a mean-field microkinetic model on r²SCAN+rVV10//rev-vdW-DF2 (worse than guessing on published processes) gives thermal atomic layer deposition of Ir on Ir(111) using IrH(CO)4 and 1,3-cyclohexadiene (doses: 10 Pa for 2 s then 100 Pa for 10 s, with 5 s purges, chd: 1,3-cyclohexadiene) (remark: this model missed its lab check; the model has no sink for the precursor's carbon, so any that stays limits growth; self-limited growth) a net Ir growth per cycle (100 °C) of 2.8 atoms/nm².
r²SCAN+rVV10//rev-vdW-DF2 predicts that the reaction Co(Me-amd)2* + H* → Co(Me-amd)* + HMe-amd* on Co/Si-terminated CoSi(100) (HMe-amd: N,N'-dimethylacetamidine, Me-amd: N,N'-dimethylacetamidinate) (remark: this method puts whole depositions too far uphill; the energy of spin polarization is rev-vdW-DF2's; the slab's lower magnetic state isn't used) has a reaction energy (each species adsorbed separately) of 0.29 eV.